First-principles data

At the r2SCAN+U level, the (Ca_Mn + Mn_Ca) defect complex in CaMn7O12 (No. 204) (charge: 0) shows a ΔE for site exchange of a nearby atom pair of 2.24 eV.
At the r2SCAN+rVV10 level, Pd and Se on each other's sites in orthorhombic PdSe2 (Pbca) (charge: 0) shows a ΔE for site exchange of a nearby atom pair of 2.46 eV.
At the r2SCAN+rVV10 level, the (Ba_Sn + Sn_Ba) defect complex in Ba3Sn2P4 (No. 14) (charge: 0) shows a ΔE for site exchange of a nearby atom pair of 2.54 eV.
At the DFT-r2SCAN level, Ca and Ga on each other's sites in CaGa2As2 (R-3m) (charge: 0) shows a ΔE for site exchange of a nearby atom pair of 2.53 eV.
At the DFT-r2SCAN level, the (Cu_Zn + Zn_Cu) defect complex in Sr9Cu2Zn4O14 (No. 12) (charge: 0) shows a ΔE for site exchange of a nearby atom pair of 1.71 eV.
At the DFT-r2SCAN level, the (Sr_Zn + Zn_Sr) defect complex in Sr3ZnPtO6 (No. 167) (charge: 0) shows a ΔE for site exchange of a nearby atom pair of 2.26 eV.
According to DFT-r2SCAN, Ni and Rh on each other's sites in Ti2Ni9Rh (P4/mmm) (charge: 0) has a ΔE for site exchange of a nearby atom pair of -0.64 eV.
According to r2SCAN+rVV10, the (Mg_Zr + Zr_Mg) defect complex in (H3O)2MgZr2(SO4)6·2H2O (No. 1) (charge: 0) has a ΔE for site exchange of a nearby atom pair of 0.88 eV.
At the DFT-r2SCAN level, the (Ge_Zn + Zn_Ge) defect complex in YZnGe (No. 194) (charge: 0) shows a ΔE for site exchange of a nearby atom pair of 1.12 eV.
According to DFT-r2SCAN, the (Tl_Yb + Yb_Tl) defect complex in CsCl-type YbTl (charge: 0) has a ΔE for site exchange of a nearby atom pair of 2.08 eV.
At the DFT-r2SCAN level, the (Co_In + In_Co) defect complex in SmCo2In (No. 51) (charge: 0) shows a ΔE for site exchange of a nearby atom pair of 1.18 eV.
At the r2SCAN+rVV10 level, the (Ge_Sb + Sb_Ge) defect complex in GeSbTe3 (No. 148) (charge: 0) shows a ΔE for site exchange of a nearby atom pair of 0.86 eV.
According to DFT-r2SCAN, the (As_Ti + Ti_As) defect complex in NiAs-type TiAs (charge: 0) has a ΔE for site exchange of a nearby atom pair of 7.43 eV.
According to DFT-r2SCAN, B and Ni on each other's sites in Y3Ni4B4C3 (I4/mmm) (charge: 0) has a ΔE for site exchange of a nearby atom pair of 2.79 eV.
At the DFT-r2SCAN level, the (Ca_Ru + Ru_Ca) defect complex in Ca4Ru2O9 (No. 14) (charge: 0) shows a ΔE for site exchange of a nearby atom pair of 2.74 eV.
According to DFT-r2SCAN, Co and Mn on each other's sites in Co2MnAl (Fm-3m) (charge: 0) has a ΔE for site exchange of a nearby atom pair of 0.04 eV.
According to DFT-r2SCAN, Ca and Nb on each other's sites in Ca2Nb2O7 (Fd-3m) (charge: 0) has a ΔE for site exchange of a nearby atom pair of 0.75 eV.
At the DFT-r2SCAN level, the (Ag_Sb + Sb_Ag) defect complex in SrAg4Sb2 (No. 166) (charge: 0) shows a ΔE for site exchange of a nearby atom pair of 1.69 eV.
At the DFT-r2SCAN level, the (Ni_Rh + Rh_Ni) defect complex in NiRhP (No. 129) (charge: 0) shows a ΔE for site exchange of a nearby atom pair of 0.83 eV.
At the DFT-r2SCAN level, Al and Ta on each other's sites in Ta3Al2C (P4132) (charge: 0) shows a ΔE for site exchange of a nearby atom pair of 2.68 eV.
According to DFT-r2SCAN, Li and Pr on each other's sites in LiPr2(CN2)2F3 (C2/c) (charge: 0) has a ΔE for site exchange of a nearby atom pair of 2.77 eV.
At the DFT-r2SCAN level, Nb and Te on each other's sites in Nb5Te4 (I4/m) (charge: 0) (remark: ends as another defect, in which an exchanged atom lies far from the site that it was given) shows a ΔE for site exchange of a nearby atom pair of 2.74 eV.
According to DFT-r2SCAN, the (Cr_Nb + Nb_Cr) defect complex in CrNb4S8 (No. 194) (charge: 0) has a ΔE for site exchange of a nearby atom pair of 1.80 eV.
According to DFT-r2SCAN, the (Mg_Si + Si_Mg) defect complex in chalcopyrite MgSiP2 (charge: 0) has a ΔE for site exchange of a nearby atom pair of 2.08 eV.
At the DFT-r2SCAN level, the (Ca_Sr + Sr_Ca) defect complex in ordered Sr0.5Ca0.5O (No. 166) (charge: 0) shows a ΔE for site exchange of a nearby atom pair of 0.10 eV.